Calculated properties

| Compound | System | Theory | Remark | Result |
|---|---|---|---|---|
| the aqueous cleavage of the Ge-O bond of GeF3-OSiH3 (a cluster model of SiGe's oxide) by water | 3 further explicit waters, in pure water, associative path | r2SCAN-D4/SMD//B3LYP-D4 | this method missed its lab check | largest free energy barrier at 25 °C measured from the reactants or any preceding minimum 48.2 kJ mol⁻¹; log10 of the per-bond transition state theory rate in s⁻¹ at 25 °C in pure H2O 4.4 |
| the aqueous cleavage of the Si-O bond of Si(OH)3-OZr(OH)3 (a cluster model of a silicate of Zr) by acid hydrolysis with H3O⁺ | 3 further explicit waters, etchant at 1 mol/L, associative path | LC-ωPBE-D3(BJ)/SMD//B3LYP-D4 | this method missed its lab check; the metal has fewer neighbors than in many solids, so may react far more easily than its film; the metal may hold too few waters; forms with a further bridge, which can be much lower, were left out | largest free energy barrier at 25 °C measured from the reactants or any preceding minimum 74.8 kJ mol⁻¹; log10 of the pseudo-first-order Eyring rate constant per bond in s⁻¹ at 25 °C and 1 mol/L etchant -0.3 |
| HF-mediated Ge–Si bond hydrolysis in Ge(SiH3)(OH)2–SiH3 (SiGe cluster model) in water | direct mechanism with no adduct intermediate, 3 additional explicit waters, etchant concentration 1 mol/L | ωB97M-V/SMD//B3LYP-D4 | this method missed its lab check; ωB97M-V's barriers for Ge and SiGe are far above those from measured etch rates | largest free energy barrier at 25 °C measured from the reactants or any preceding minimum 162.3 kJ mol⁻¹; log10 of the pseudo-first-order Eyring rate constant per bond in s⁻¹ at 25 °C and 1 mol/L etchant -15.6; base-10 logarithm of the second-order rate constant per bond in L/(mol·s) from the Eyring equation at 25 °C and infinite dilution -15.6 |
| the aqueous cleavage of the Si-Si bond of Si(SiH3)(SnH3)(OH)-SiH3 (a cluster model of SiGeSn) by water | 3 further explicit waters, in pure water, direct path with no adduct | LC-ωPBE-D3(BJ)/SMD//B3LYP-D4 | this method missed its lab check | largest free energy barrier at 25 °C measured from the reactants or any preceding minimum 129.1 kJ mol⁻¹; log10 of the per-bond transition state theory rate in s⁻¹ at 25 °C in pure H2O -9.8 |
| In–As bond cleavage in In(OH)2(H2O)-AsH2 (a cluster model of InAs) by HBr in aqueous solution | extra explicit H2O: 3, etchant: 1 mol/L, preassociated, pathway: metal binds incoming ligand first | r2SCAN-D4/SMD//B3LYP-D4 | this method missed its lab check; the metal has fewer neighbors than in many solids, so may react far more easily than its film; the metal may hold too few waters; ωB97M-V's barriers on metals are below measured ones | largest free energy barrier at 25 °C measured from the reactants or any preceding minimum 90.3 kJ mol⁻¹; decadic logarithm of the Eyring–Polanyi rate per bond in s⁻¹ at 25 °C with the pre-formed etchant complex at 1 mol dm⁻³ -3.0 |
| aqueous cleavage of the Si-P bond of SiH2(OH)-PH2 (a cluster model of phosphorus-doped silicon) by water | competing direct path, no adduct formed, not the lowest path found, 3 extra explicit waters, pure water | r2SCAN-D4/SMD//B3LYP-D4 | this method missed its lab check; rough, as a constrained structure stands in for a saddle | largest free energy barrier at 25 °C measured from the reactants or any preceding minimum 87.0 kJ mol⁻¹ |
| the aqueous cleavage of the Si-Si bond of SiH(SiH3)2-SiH3 (a cluster model of silicon) by HF2⁻ with NH4⁺ | 3 further explicit waters, etchant at 1 mol/L, its parts already together, associative path | r2SCAN-D4/SMD//B3LYP-D4 | this method missed its lab check | largest free energy barrier at 25 °C measured from the reactants or any preceding minimum 120.6 kJ mol⁻¹; decadic logarithm of the Eyring–Polanyi rate per bond in s⁻¹ at 25 °C with the pre-formed etchant complex at 1 mol dm⁻³ -8.3 |
| rupture of the Si–N linkage of Si(NHSiH3)2F-NHSiH3, a molecular model of silicon nitride, by HF together with acetic acid in aqueous medium | 3 more waters included explicitly, 1 mol dm⁻³ etchant with its components already associated, proceeds associatively | r2SCAN-D4/SMD//B3LYP-D4 | this method missed its lab check; ωB97M-V's Si-N barriers are far below those from measured etch rates | largest free energy barrier at 25 °C measured from the reactants or any preceding minimum 37.0 kJ mol⁻¹; decadic logarithm of the Eyring–Polanyi rate per bond in s⁻¹ at 25 °C with the pre-formed etchant complex at 1 mol dm⁻³ 6.3 |
| aqueous-phase hydrolysis of the Si-C linkage by H3O⁺ in the Si(CH3)2(OH)-CH3 cluster representing a low-κ organosilicate dielectric | 3 more waters included explicitly, 1 mol dm⁻³ etchant, proceeds dissociatively | PBE0-D3(BJ)/SMD//B3LYP-D4 | this method missed its lab check; probably too high, as the hydronium must stay beside the bond | largest free energy barrier at 25 °C measured from the reactants or any preceding minimum 151.2 kJ mol⁻¹; log10 of the pseudo-first-order Eyring rate constant per bond in s⁻¹ at 25 °C and 1 mol/L etchant -13.7 |
| breaking of the Ge–H bond in GeF3-H by aqueous HF2⁻ | with 3 extra explicit water molecules and 1 M etchant, via an associative route | ωB97M-V/C-PCM//B3LYP-D4 | this method missed its lab check; ωB97M-V's barriers for Ge and SiGe are far above those from measured etch rates | largest free energy barrier at 25 °C measured from the reactants or any preceding minimum 51.9 kJ mol⁻¹; log10 of the pseudo-first-order Eyring rate constant per bond in s⁻¹ at 25 °C and 1 mol/L etchant 3.7 |
| aqueous cleavage of the Si-O bond of Si(OH)3-OB(OH)3⁻ (a cluster model of borosilicate glass) by F⁻ | extra explicit waters: 3, etchant: 1 M, mechanism: associative, path: alternative to the lowest found | ωB97M-V/SMD//B3LYP-D4 | this method missed its lab check; continuum solvation is poor at so high a charge | largest free energy barrier at 25 °C measured from the reactants or any preceding minimum 84.5 kJ mol⁻¹ |
| rupture of the Ge–H bond of the Ge model cluster Ge(GeH3)2F–H by HF(aq) | 3 additional explicit waters, etchant concentration 1 mol/L, direct mechanism with no adduct formation, alternative to the lowest-energy path located | PBE0-D3(BJ)/SMD//B3LYP-D4 | this method missed its lab check; ωB97M-V's barriers for Ge and SiGe are far above those from measured etch rates | largest free energy barrier at 25 °C measured from the reactants or any preceding minimum 120.4 kJ mol⁻¹ |
| the aqueous cleavage of the Si-N bond of Si(NH2)3-NH2 (a cluster model of silicon nitride) by HF | 3 further explicit waters, etchant at 1 mol/L, associative path | r2SCAN-D4/SMD//B3LYP-D4 | this method missed its lab check; ωB97M-V's Si-N barriers are far below those from measured etch rates | largest free energy barrier at 25 °C measured from the reactants or any preceding minimum 20.8 kJ mol⁻¹; log10 of the pseudo-first-order Eyring rate constant per bond in s⁻¹ at 25 °C and 1 mol/L etchant 9.2 |
| splitting of SiF3-OSi(OH)3 (model cluster for SiO2) at its Si–O bond by the OH⁻ anion together with the N(CH3)4⁺ cation in aqueous medium | 3 more waters included explicitly, 1 mol dm⁻³ etchant with its components already associated, proceeds associatively | r2SCAN-D4/SMD//B3LYP-D4 | this method missed its lab check | largest free energy barrier at 25 °C measured from the reactants or any preceding minimum 58.1 kJ mol⁻¹; decadic logarithm of the Eyring–Polanyi rate per bond in s⁻¹ at 25 °C with the pre-formed etchant complex at 1 mol dm⁻³ 2.6 |
| attack of aqueous HF on SiH(GeH3)2–H (molecular model of SiGe) with Si–H bond rupture | with 3 extra explicit water molecules and 1 M etchant, via an associative route | r2SCAN-D4/SMD//B3LYP-D4 | this method missed its lab check | largest free energy barrier at 25 °C measured from the reactants or any preceding minimum 72.7 kJ mol⁻¹; log10 of the pseudo-first-order Eyring rate constant per bond in s⁻¹ at 25 °C and 1 mol/L etchant 0.1 |
| H2PO4⁻-assisted hydrolysis of the Si–N bond in Si(NH2)2(OH)-NHSiH3 (a silicon nitride cluster model) in aqueous solution | extra explicit waters: 3, etchant: 1 M, mechanism: associative, path: alternative to the lowest found | LC-ωPBE-D3(BJ)/SMD//B3LYP-D4 | this method missed its lab check; ωB97M-V's Si-N barriers are far below those from measured etch rates | largest free energy barrier at 25 °C measured from the reactants or any preceding minimum 37.0 kJ mol⁻¹ |
| the aqueous cleavage of the Si-H bond of SiH(SiH3)2-H (a cluster model of silicon) by OH⁻ | no further explicit waters, etchant at 1 mol/L, associative path | PBE0-D3(BJ)/SMD//B3LYP-D4 | this method missed its lab check; with so few waters the separated reactants lie too high, so the etchant seems too reactive | largest free energy barrier at 25 °C measured from the reactants or any preceding minimum 40.3 kJ mol⁻¹; log10 of the pseudo-first-order Eyring rate constant per bond in s⁻¹ at 25 °C and 1 mol/L etchant 5.7 |
| reaction of Si(NH2)2F-N(SiH3)2 (SiN cluster model) with liquid water to break the Si-N bond | alternative associative route rather than the lowest found, in neat water with 3 additional explicit waters | r2SCAN-D4/SMD//B3LYP-D4 | this method missed its lab check; ωB97M-V's Si-N barriers are far below those from measured etch rates | largest free energy barrier at 25 °C measured from the reactants or any preceding minimum 66.3 kJ mol⁻¹ |
| the aqueous cleavage of the Si-O bond of Si(OH)2F-OSiH3 (a cluster model of SiO2) by H3PO4 with H3O⁺ | 3 further explicit waters, etchant at 1 mol/L, its parts already together, associative path | r2SCAN-D4/SMD//B3LYP-D4 | this method missed its lab check | largest free energy barrier at 25 °C measured from the reactants or any preceding minimum 56.5 kJ mol⁻¹; decadic logarithm of the Eyring–Polanyi rate per bond in s⁻¹ at 25 °C with the pre-formed etchant complex at 1 mol dm⁻³ 2.9 |
| aqueous cleavage of the B-O bond of [B(OH)3-OSiH3]⁻ (a cluster model of borosilicate glass) by water | 3 further explicit waters, in pure water, dissociative path | ωB97M-V/C-PCM//B3LYP-D4 | this method missed its lab check | largest free energy barrier at 25 °C measured from the reactants or any preceding minimum 39.0 kJ mol⁻¹; log10 of the per-bond transition state theory rate in s⁻¹ at 25 °C in pure H2O 6.0 |
| Ti–O bond cleavage in Ti(OH)2F-OTi(OH)3 (a cluster model of TiO2) by HF in aqueous solution | plus 3 explicit H2O, etchant conc. 1 M, route beginning with attachment of the incoming group to the metal | LC-ωPBE-D3(BJ)/SMD//B3LYP-D4 | this method missed its lab check; the metal has fewer neighbors than in many solids, so may react far more easily than its film; the metal may hold too few waters; ωB97M-V's barriers on metals are below measured ones; forms with a further bridge, which can be much lower, were left out | largest free energy barrier at 25 °C measured from the reactants or any preceding minimum 43.0 kJ mol⁻¹; log10 of the pseudo-first-order Eyring rate constant per bond in s⁻¹ at 25 °C and 1 mol/L etchant 5.3 |
| HF-mediated Si–Ge bond hydrolysis in Si(GeH3)(OH)2–GeH3 (SiGe cluster model) in water | extra explicit waters: 3, etchant: 1 M, mechanism: associative, path: alternative to the lowest found | ωB97M-V/SMD//B3LYP-D4 | this method missed its lab check; ωB97M-V's barriers for Ge and SiGe are far above those from measured etch rates | largest free energy barrier at 25 °C measured from the reactants or any preceding minimum 88.7 kJ mol⁻¹ |
| Ge–Ge bond-breaking reaction between water and GeH2(GeH3)-GeH3 (a cluster representing germanium) under aqueous conditions with H3PO4 as the assisting species | direct mechanism with no adduct intermediate, 3 additional explicit waters, etchant concentration 1 mol/L | ωB97M-V/C-PCM//B3LYP-D4 | this method missed its lab check; ωB97M-V's barriers for Ge and SiGe are far above those from measured etch rates | largest free energy barrier at 25 °C measured from the reactants or any preceding minimum 190.7 kJ mol⁻¹; log10 of the pseudo-first-order Eyring rate constant per bond in s⁻¹ at 25 °C and 1 mol/L etchant -20.6 |
| H3PO4-mediated Si–O bond hydrolysis in Si(OH)2F–OSiH3 (SiO2 cluster model) in water | with 3 extra explicit water molecules and 1 M etchant, via an associative route | PBE0-D3(BJ)/SMD//B3LYP-D4 | this method missed its lab check | largest free energy barrier at 25 °C measured from the reactants or any preceding minimum 53.8 kJ mol⁻¹; log10 of the pseudo-first-order Eyring rate constant per bond in s⁻¹ at 25 °C and 1 mol/L etchant 3.4 |
| breaking of the Ge–Si bond in the SiGe model compound GeH2(SiH3)-SiH3 by HF combined with HCl under aqueous conditions | with 3 extra waters treated explicitly, 1 mol L⁻¹ preassembled etchant, direct pathway involving no adduct | ωB97M-V/SMD//B3LYP-D4 | this method missed its lab check; ωB97M-V's barriers for Ge and SiGe are far above those from measured etch rates | largest free energy barrier at 25 °C measured from the reactants or any preceding minimum 172.9 kJ mol⁻¹; decadic logarithm of the Eyring–Polanyi rate per bond in s⁻¹ at 25 °C with the pre-formed etchant complex at 1 mol dm⁻³ -17.5 |
| Si-O hydrolysis step in acidic wet etching of SiO2 (modeled by the SiF3-OSi(OH)2F cluster) with aqueous H3O⁺ | with 3 extra explicit water molecules and 1 M etchant, via an associative route | r2SCAN-D4/SMD//B3LYP-D4 | this method missed its lab check; probably too high, as the hydronium must stay beside the bond | largest free energy barrier at 25 °C measured from the reactants or any preceding minimum 62.3 kJ mol⁻¹; log10 of the pseudo-first-order Eyring rate constant per bond in s⁻¹ at 25 °C and 1 mol/L etchant 1.9 |
| Si-H oxidation of Si(OH)2F-H by H2O2(aq) | with 3 more explicit water molecules and 1 mol dm⁻³ etchant, oxidation in more than one step, not the most favourable route found | ωB97M-V/SMD//B3LYP-D4 | this method missed its lab check | largest free energy barrier at 25 °C measured from the reactants or any preceding minimum 106.2 kJ mol⁻¹ |
| aqueous cleavage of the Si-O bond of Si(CH3)(OH)2-OSiH3 (a cluster model of a low-k organosilicate) by water (helped by F⁻) | with 3 extra explicit water molecules and 1 M etchant, via an associative route | r2SCAN-D4/SMD//B3LYP-D4 | this method missed its lab check; a lower path may exist | largest free energy barrier at 25 °C measured from the reactants or any preceding minimum 93.9 kJ mol⁻¹; log10 of the pseudo-first-order Eyring rate constant per bond in s⁻¹ at 25 °C and 1 mol/L etchant -3.7 |
| aqueous oxidation of the Si-Si bond of Si(SiH3)(CH3)(OH)-SiH3 (a cluster model of silicon with carbon) by peracetic acid | 3 additional explicit water molecules, 1 M etchant, stepwise oxidation | ωB97M-V/SMD//B3LYP-D4 | this method missed its lab check | largest free energy barrier at 25 °C measured from the reactants or any preceding minimum 101.0 kJ mol⁻¹; log10 of the pseudo-first-order Eyring rate constant per bond in s⁻¹ at 25 °C and 1 mol/L etchant -4.9; base-10 logarithm of the second-order rate constant per bond in L/(mol·s) from the Eyring equation at 25 °C and infinite dilution -4.9 |
| aqueous-phase Br2 oxidation of the SiH2(SiH3)-SiH3 cluster model of Si at its Si-Si bond | 3 additional explicit water molecules, 1 M etchant, single-step oxidation | LC-ωPBE-D3(BJ)/SMD//B3LYP-D4 | this method missed its lab check; a lower path may exist | largest free energy barrier at 25 °C measured from the reactants or any preceding minimum 98.6 kJ mol⁻¹; log10 of the pseudo-first-order Eyring rate constant per bond in s⁻¹ at 25 °C and 1 mol/L etchant -4.5 |
| aqueous cleavage of the Si-O bond of Si(OH)3-OH by HF with acetic acid | 3 more waters included explicitly, 1 mol dm⁻³ etchant with its components already associated, proceeds associatively | PBE0-D3(BJ)/SMD//B3LYP-D4 | this method missed its lab check | largest free energy barrier at 25 °C measured from the reactants or any preceding minimum 47.4 kJ mol⁻¹; decadic logarithm of the Eyring–Polanyi rate per bond in s⁻¹ at 25 °C with the pre-formed etchant complex at 1 mol dm⁻³ 4.5 |
| the aqueous cleavage of the Si-O bond of Si(OH)3-OHf(OH)3 (a cluster model of a silicate of Hf) by OH⁻ | 3 further explicit waters, etchant at 1 mol/L, associative path | LC-ωPBE-D3(BJ)/SMD//B3LYP-D4 | this method missed its lab check; the metal has fewer neighbors than in many solids, so may react far more easily than its film; the metal may hold too few waters; forms with a further bridge, which can be much lower, were left out | largest free energy barrier at 25 °C measured from the reactants or any preceding minimum 80.9 kJ mol⁻¹; log10 of the pseudo-first-order Eyring rate constant per bond in s⁻¹ at 25 °C and 1 mol/L etchant -1.4 |